Simulation summary

| compound | system | method | remark | E_min for He ions to deliver the threshold recoil [eV] | E_min for Ne ions to deliver the threshold recoil [eV] | E_min for Ar ions to deliver the threshold recoil [eV] | E_min for Kr ions to deliver the threshold recoil [eV] | E_min for Xe ions to deliver the threshold recoil [eV] | electron beam energy at the knock-on threshold [keV] |
|---|---|---|---|---|---|---|---|---|---|
| Mo(110), with half a layer of O in threefold hollows (2×1), then modified (added F: 3.6 per nm²) | recoil ejection of F from the surface, momentum imparted along the outward normal to the topmost atom, F, held to the surface by 3 F-Mo bonds, 1.12 nm² surface cell at 0 K | r2SCAN molecular dynamics | this method missed its lab check on differences between elements' cohesive energies; from the kinematics of one elastic head-on hit from behind, so not a sputtering threshold | 8.92 | 5.13 | 5.87 | 8.51 | 11.6 | 42.6 |
| fluorinated bixbyite In2O3(111), with 10.1 F per nm² | recoil ejection of O from the surface, oxygen at a depth of 1.27 Å from the slab's highest atom, attached through 3 O–In bonds, recoiling perpendicularly outward, 0 K, 1.78 nm² cell | r2SCAN molecular dynamics | not checked against measurements; from the kinematics of one elastic head-on hit from behind, so not a sputtering threshold | 11.0 | 7.11 | 8.58 | 13.0 | 18.1 | 48.8 |